{"formula": "adlayer of NH on the Si-terminated (111) surface of C54 TiSi₂", "case": "slab cell with a surface area of 1.36 nm²", "xc": "RPBE//rev-vdW-DF2", "remark": "not checked against measurements; the surface itself rearranges", "adlayer formation energy per adsorbate at 2.2/nm², with gaseous NH₃ and H₂ as reference states [eV]": -0.05, "adlayer formation energy per adsorbate at 4.4/nm², with gaseous NH₃ and H₂ as reference states [eV]": 0.02, "adlayer formation energy per adsorbate at 11.0/nm², with gaseous NH₃ and H₂ as reference states [eV]": 0.03, "adlayer formation energy per adsorbate at 13.2/nm², with gaseous NH₃ and H₂ as reference states [eV]": 0.03, "adlayer formation energy per adsorbate at 15.4/nm², with gaseous NH₃ and H₂ as reference states [eV]": 0.07, "adlayer formation energy per adsorbate at 16.1/nm², with gaseous NH₃ and H₂ as reference states [eV]": 0.08}
{"formula": "surface-bound NH₂ on the Ni-terminated (100) plane of delta-phase Ni₂Si (unit-cell axes b < a < c)", "case": "slab cell with a surface area of 1.05 nm²", "xc": "r²SCAN+rVV10//rev-vdW-DF2", "remark": "not checked against measurements; the surface itself rearranges; at best metastable in rev-vdW-DF2; a forced packing, past saturation", "adlayer formation energy per adsorbate at 15.3/nm², with gaseous NH₃ and H₂ as reference states [eV]": 0.32}
{"formula": "N/Rh(211) adlayer system with atomic N", "case": "slab cell with a surface area of 1.07 nm²", "xc": "optB88-vdW//rev-vdW-DF2", "remark": "the surface itself rearranges; lies above a mixture of thinner and denser layers in rev-vdW-DF2", "E_f per adsorbate at 11.2 nm⁻² (average, referenced to N₂(g)) [eV]": 0.21}
{"formula": "cyclopentadienyl (Cp) adlayer on Ru(101̄5)", "case": "slab cell with a surface area of 1.69 nm²", "xc": "optB88-vdW//rev-vdW-DF2", "remark": "not checked against measurements", "adlayer formation energy per adsorbate at 0.6/nm², with gaseous CH₄ and H₂ as reference states [eV]": 3.39, "adlayer formation energy per adsorbate at 1.2/nm², with gaseous CH₄ and H₂ as reference states [eV]": 3.49, "adlayer formation energy per adsorbate at 1.8/nm², with gaseous CH₄ and H₂ as reference states [eV]": 3.53, "adlayer formation energy per adsorbate at 2.4/nm², with gaseous CH₄ and H₂ as reference states [eV]": 3.55, "adlayer formation energy per adsorbate at 3.0/nm², with gaseous CH₄ and H₂ as reference states [eV]": 3.86, "adlayer formation energy per adsorbate at 3.5/nm², with gaseous CH₄ and H₂ as reference states [eV]": 4.20}